| formula | space group | method | result |
|---|---|---|---|
| Cs2RbGaO3 | C2/m, no. 12 | r²SCAN | gap slope with pressure 149 meV/GPa; computed gap slope with log volume -5.01 eV; computed least direct gap slope with log volume -5.01 eV; hydrostatic bulk modulus 33.5 GPa |
| RhAsS4 | C2/m, no. 12 | r2SCAN+rVV10 | energy above hull 28 meV/atom; cohesive energy 3.90 eV/atom; density 4.40 g/cm³ |
| Sc4RhPt5 | C2/m, no. 12 | r²SCAN | electrons per atom (filled shells, Sc 3d) 1.8; band centre from the Fermi level (filled shells, Sc 3d) -3.16 eV; electrons per atom (filled shells, Rh 4d) 8.4; band centre from the Fermi level (filled shells, Rh 4d) -2.53 eV; electrons per atom (filled shells, Pt 5d) 9.0; band centre from the Fermi level (filled shells, Pt 5d) -3.77 eV |
| MnCuAl | P4/nmm, no. 129 | r²SCAN | quadrupole coupling size (Cu) 1.83 MHz; highest NQR line (Cu) 0.914 MHz; field gradient Vzz (Al) -0.35 ×10²¹ V/m²; field gradient's asymmetry (Al) 0.00; quadrupole coupling size (Al) 1.25 MHz; highest NQR line (Al) 0.374 MHz |
| kappa-phase Hf9Mo4Si | - | r²SCAN | bulk modulus 145 GPa |
| Na3Bi2VSe6 | C2/m, no. 12 | r2SCAN+rVV10 shifted to the HSE06 gap | computed onset above band gap 0.06 eV; onset of direct absorption at 10 per μm 1.52 eV; direct absorption at 589 nm 5.6 per μm; efficiency of an ideal solar cell 0.5 μm thick by direct absorption 30.7 % |
| CrZn4 | I4/m, no. 87 | r²SCAN | field gradient Vzz (Cr) -0.70 ×10²¹ V/m²; field gradient's asymmetry (Cr) 0.00; quadrupole coupling size (Cr) 2.55 MHz; highest NQR line (Cr) 1.27 MHz; field gradient Vzz (Zn) 1.96 ×10²¹ V/m²; field gradient's asymmetry (Zn) 0.67 |
| RbPa3S6 | P2_1/m, no. 11 | r2SCAN+rVV10 | computed band gap 0.00 eV |
| manganese hexafluorozirconate | R-3, no. 148 | r2SCAN+U | Neel temperature 2.1 K; mean field temperature 2.7 K; Curie Weiss temperature -4.2 K; magnon bandwidth 0.36 meV; fastest magnon speed 0.26 km/s; slowest magnon speed 0.20 km/s |
| C4H6N3NaO6 | P21/c | r2SCAN+rVV10 shifted to the HSE06 gap | onset of direct absorption at 1 per μm 5.28 eV; computed onset above band gap 0.12 eV; onset of direct absorption at 10 per μm 5.57 eV; direct absorption at 589 nm 0.00 per μm; efficiency of an ideal solar cell 0.5 μm thick by direct absorption 0.0 % |
| TmCuB5O10 | Ibam | r2SCAN+U | nearest neighbours (B–O) 1.34 Å; nearest neighbours (Cu–O) 1.97 Å; nearest neighbours (Tm–O) 2.22 Å |
| Ba2Pt4Ga3Sb | P-4m2, no. 115 | r²SCAN | electrons per atom (filled shells, Ga 4p) 2.2; band centre from the Fermi level (filled shells, Ga 4p) -3.20 eV; electrons per atom (filled shells, Sb 5s) 1.6; band centre from the Fermi level (filled shells, Sb 5s) -9.76 eV; electrons per atom (filled shells, Sb 5p) 3.5; band centre from the Fermi level (filled shells, Sb 5p) -3.66 eV |
| YVFe11 | Imm2, no. 44 | r²SCAN | net moment 1.92 μB per atom |
| MnNi2Zn2 | C2/m, no. 12 | r²SCAN | permittivity at 633 nm (ε1) -2.5; permittivity at 633 nm (ε2) 18 |
| Rb2LiSrCl5 | Cmc2_1, no. 36 | r2SCAN+rVV10 shifted to the HSE06 gap | refractive index at 589 nm (along a) 1.63; refractive index at 589 nm (along b) 1.63; refractive index at 589 nm (along c) 1.62 |
| MoCo2 | Cmcm, no. 63 | r²SCAN | net moment 0.00 μB per atom |